GGA-PBEsol run on AlOCl (aluminum oxychloride), two-dimensional (2D) nanosheet, cell parameters taken from VOCl finished: electron affinity = 2.80 eV